DFT results

* the aqueous half-reaction [TiO(H2O)5]²⁺ + e⁻ ⇌ [Ti(OH)2(H2O)4]⁺: r2SCAN-D4/SMD//B3LYP-D4 with no outer waters and a literature proton hydration energy (remark: the same calculation in ωB97M-V/SMD missed its lab check; the method's mean absolute error on like measurements is 0.26 V) standard half-cell reduction potential versus SHE -0.34 V
* aqueous half-reaction [Sn(H2PO4)(OH)3(H2O)2] + 2 H⁺ + 2 e⁻ ⇌ [Sn(HPO4)(H2O)3] + 2 H2O, ligand, in any protonation state: phosphate: PBE0-D3(BJ)/SMD//B3LYP-D4 with 12 explicit outer waters (remark: the method's mean absolute error on like measurements is 0.19 V) standard half-cell reduction potential versus SHE 0.30 V
* aqueous half-reaction [MoOF5]²⁻ + H⁺ + e⁻ ⇌ [MoF5(OH)]²⁻: ωB97M-V/C-PCM//B3LYP-D4 with no outer waters (remark: the same calculation in ωB97M-V/SMD missed its lab check) standard half-cell reduction potential versus SHE -0.23 V
* aqueous half-reaction [Cu(C2F3O2)(H2O)5]⁺ + e⁻ ⇌ [Cu(C2F3O2)(H2O)3] + 2 H2O, ligand, in any protonation state: trifluoroacetate: r2SCAN-D4/SMD//B3LYP-D4 with no outer waters and a literature proton hydration energy (remark: the same calculation in ωB97M-V/SMD missed its lab check; the method's mean absolute error on like measurements is 0.26 V) standard half-cell reduction potential versus SHE 0.13 V